First-principles data

CH3OH adsorbed on Ru(0001) precovered with 0.6 cymene per nm², 1.59 nm² cell, cymene: p-cymene | r2SCAN+rVV10//rev-vdW-DF2 (remark: the same calculation in rev-vdW-DF2 missed its lab check on clean surfaces; the clean surface's cell may differ in width) | change in adsorption energy from the clean surface (positive if weaker) 0.08 eV
CH2 on (CH3)3CN/Mo(110) at a precoverage of 2.9 (CH3)3CN/nm², A = 1.75 nm² | rev-vdW-DF2 (remark: this method missed its lab check on clean surfaces; the clean surface's cell may differ in width) | change in adsorption energy from the clean surface (positive if weaker) 0.13 eV
AlCl2 adsorbed on Rh(111) precovered with 9.9 AlCl per nm², 1.01 nm² cell | RPBE//rev-vdW-DF2 (remark: the same calculation in rev-vdW-DF2 missed its lab check on clean surfaces; an adsorbed state may be short-lived; it binds differently on the clean surface) | change in adsorption energy from the clean surface (positive if weaker) 1.25 eV
BH2 adsorbed at Ir(111) with 2.5 nm⁻² of pre-adsorbed Me-amd, 1.61 nm² cell, Me-amd: N,N'-dimethylacetamidinate | optB88-vdW//rev-vdW-DF2 (remark: the same calculation in rev-vdW-DF2 missed its lab check on clean surfaces; the clean surface's cell may differ in width) | change in adsorption energy from the clean surface (positive if weaker) 0.16 eV
SiH3CH3 on the Co/Si-terminated (100) surface of CoSi at an initial PF3 coverage of 4.3 nm⁻², A = 1.17 nm² | rev-vdW-DF2 (remark: this method missed its lab check on clean surfaces; it may split as it lands) | change in adsorption energy from the clean surface (positive if weaker) 0.10 eV
Ni(CH2CHCH2)Cp adsorbed on Ni-terminated δ-Ni2Si(100) (axes b < a < c) precovered with 2.9 N(CH3)2 per nm², A = 1.05 nm² | r2SCAN+rVV10//rev-vdW-DF2 (remark: the same calculation in rev-vdW-DF2 missed its lab check on clean surfaces; it binds differently on the clean surface) | change in adsorption energy from the clean surface (positive if weaker) 1.96 eV
Ni(dmap)2 adsorbed on Ni/Si-terminated NiSi(111) precovered with 2.6 N(CH3)2 per nm², 1.54 nm² cell, dmap: 1-dimethylamino-2-propoxide | optB88-vdW//rev-vdW-DF2 (remark: the same calculation in rev-vdW-DF2 missed its lab check on clean surfaces; the layer rearranges into a higher form than its reference, and a lower one may exist; an adsorbed state may be short-lived) | change in adsorption energy from the clean surface (positive if weaker) 1.93 eV
adsorbed Ti(C6H6)2 on the Si-terminated (111) surface of C54-phase TiSi2 at a CH3 precoverage of 7.7 nm⁻², A = 1.82 nm² | RPBE//rev-vdW-DF2 (remark: the same calculation in rev-vdW-DF2 missed its lab check on clean surfaces; the surface itself rearranges; it binds differently on the clean surface) | change in adsorption energy from the clean surface (positive if weaker) 0.31 eV
AlH(CH3) adsorbed on Al-terminated Al3Ti(110) precovered with 10.0 Cl per nm², A = 1.4 nm² | RPBE//rev-vdW-DF2 (remark: the same calculation in rev-vdW-DF2 missed its lab check on clean surfaces; the surface itself rearranges; the layer rearranges into a lower form than its reference; an adsorbed state may be short-lived; may include a further rebuilding of the surface; it binds differently on the clean surface) | change in adsorption energy from the clean surface (positive if weaker) 0.38 eV
AlCl3 adsorbed on Al-terminated RuAl(100) precovered with 13.0 F per nm², A = 1.07 nm² | RPBE//rev-vdW-DF2 (remark: the same calculation in rev-vdW-DF2 missed its lab check on clean surfaces; the surface itself rearranges; the layer rearranges into a higher form than its reference, and a lower one may exist; it binds differently on the clean surface) | change in adsorption energy from the clean surface (positive if weaker) 1.44 eV
Al(CH3)2Cl* on acac-precovered NiAl(110) (mixed Al–Ni termination, 2.4 acac ligands/nm²), 1.64 nm² cell, acac: acetylacetonate | optB88-vdW//rev-vdW-DF2 (remark: the same calculation in rev-vdW-DF2 missed its lab check on clean surfaces; the clean surface's cell may differ in width) | change in adsorption energy from the clean surface (positive if weaker) -0.04 eV
SiH2Cl2/RhSi(011) (MnP-type, b < a < c setting, Si-terminated) with 10.1 F/nm² preadsorbed, A = 1.58 nm² | RPBE//rev-vdW-DF2 (remark: the same calculation in rev-vdW-DF2 missed its lab check on clean surfaces; the surface itself rearranges; the layer rearranges into a lower form than its reference; an adsorbed state may be short-lived; the layer has a lower arrangement that the search missed; may include a further rebuilding of the surface) | change in adsorption energy from the clean surface (positive if weaker) 0.13 eV